r2SCAN ΔSCF on r2SCAN+rVV10 geometries gives a surface Ru atom (bonded to 9 Ru, and to W of the adsorbate; 0.1 Å below the adsorbate-free surface's top heavy atom) beside intact adsorbed W(NtBu)2(NMe2)2 on bare Ru(0001) (coverage 0.63 per nm²) (remark: its lab check passed, but had no case like this; partly dissociated, with a bond stretched by over 18%; at best metastable, as a reacted form is lower) a binding energy of the Ru 3d5/2 photoemission line (zero at the Fermi level, calibrated using one measured line) of 279.76 eV, a Ru 3d5/2 chemical shift referenced to the substrate's own Ru 3d5/2 line of -0.23 eV, an initial-state contribution to the Ru 3d5/2 core-level shift relative to the substrate peak of -0.34 eV and a core-hole screening contribution to the Ru 3d5/2 BE shift relative to the substrate signal of 0.11 eV.